- an As dangling bond (backed by one Al, one Ga and one In) near the interface of Al2O3 on As-terminated In0.5Ga0.5As(001), 1.1 Å into the In0.5Ga0.5As from interface 1, the upper As-terminated (001) face of In0.5Ga0.5As against Al2O3, total charge 0, reaction: As-H + H2O → As-OH + H2: r2SCAN+rVV10 (remark: one path at one site in one model; an end point may not be fully relaxed; may include a change elsewhere in the stack; more than one step, with one saddle converged; not checked against measurements) transition-state energy relative to the isolated neutral passivated site and gas-phase H2O 1.61 eV
- near-interface trivalent silicon (two Si back bonds, one O back bond), HfSiO4 on Si(001), 0.6 Å into the Si from interface 2, the lower (001) face of Si against HfSiO4, total charge 0, reaction: Si-Cl + H2O → Si-OH + HCl: RPBE (remark: one path at one site in one model; more than one step, with one saddle converged; not checked against measurements) transition-state energy relative to the isolated neutral passivated site and gas-phase H2O 1.51 eV